{"formula": "Cu2MgSiSe3Te", "sg": "Cm", "xc": "r2SCAN meta-GGA", "E_form [eV per atom]": -0.6}
{"formula": "NiHfSi", "sg": "R-3m", "xc": "DFT (PBEsol)", "remark": "without LO-TO splitting", "highest Γ-point phonon frequency [cm-1]": 364}
{"formula": "RuCaP", "sg": "P4/nmm", "xc": "DFT (PBEsol)", "elastic modulus C33 [GPa]": 32.97, "elastic modulus C44 [GPa]": 48.72, "VRH Poisson's ratio": 0.181, "polycrystalline longitudinal elastic wave velocity vl [km/s]": 4.848, "aggregate shear-wave velocity VS [km/s]": 3.026, "Debye temperature from elastic constants [K]": 376.6}
{"formula": "SrLaCu2Sb2", "sg": "P-3m1", "case": "Ca substituting for La, 1 in 4", "xc": "optB88-vdW", "DOS near EF (about ±0.4 eV) [states/eV per atom]": 0.395}
{"formula": "Ni5Ge", "sg": "Cmme", "case": "(110) slab, 4.0-Å-thick slab", "xc": "HSE06 hybrid DFT", "magnetization M [Bohr magnetons per atom]": 0.7}
{"formula": "bismuth metasilicate", "sg": "Cmc21", "case": "antimony atom occupying a silicon lattice site (Sb_Si), 1 of 4 replaced", "xc": "DFT (PBEsol)", "theoretical widest gap in the density of states around EF [eV]": 1.809, "theoretical E_LUMO − E_HOMO [eV]": 0.120}
{"formula": "AlZr2Sc", "sg": "P4/mmm", "case": "hafnium atom occupying a zirconium lattice site (Hf_Zr), Hf doping level: 25%", "xc": "HSE12", "DOS near EF (about ±0.4 eV) [states/eV per atom]": 0.801}
{"formula": "B2 RuTi", "case": "strontium atom occupying a titanium lattice site (Sr_Ti), 1 of 16 replaced", "xc": "HSE06 hybrid DFT", "DOS near EF (about ±0.4 eV) [states/eV per atom]": 0.193}
{"formula": "RhSc5Mg4", "sg": "P4/mmm", "xc": "PET-OMAD-S (machine-learned potential)", "volume per atom [A^3/atom]": 21}
{"formula": "AgCuGa2Te2Se2", "sg": "C2", "xc": "HSE06 hybrid DFT", "average distance from Te to its 4 nearest neighbors [Å]": 2.645, "average distance from Se to its 4 nearest neighbors [Å]": 2.522}
{"formula": "Pd7ZnAs2Te2", "sg": "I4/mmm", "xc": "r2SCAN meta-GGA", "DOS near EF (about ±0.4 eV) [states/eV per atom]": 0.386}
{"formula": "LuCsTe2", "sg": "P63/mmc", "case": "(11-20) slab, 8.8-Å-thick slab", "xc": "HSE06 hybrid DFT", "surface formation energy [J/m2]": 0.3}